We ran r²SCAN+rVV10 on the (112) surface of CsAsTe (space group P-421c) and found that its surface formation energy is 0.23 J m⁻².

When a (201)-oriented VMoH4 surface (space group P4/mmm) is calculated with r2SCAN, the surface formation energy is 1.46 J m⁻².